First-principles data

Q: What does r2SCAN meta-GGA give for monoclinic Sn3In2Se3Te3 in C2/m?
A: The density of states within about 0.4 eV of the Fermi level is 0.337 states/eV per atom.

Task: estimate the r2SCAN+SOC result for orthorhombic WRu6Si5 in Cmmm.
Answer: density of states within about 0.4 eV of the Fermi level 0.636 states/eV per atom